Calculated properties

compound & symmetry & method & calculated widest DOS gap near the Fermi level E_F [eV] & calculated E_LUMO − E_HOMO [eV] \\
\hline
Ba2LaTaO6 & R-3 & PBEsol & 3.686 & 3.686 \\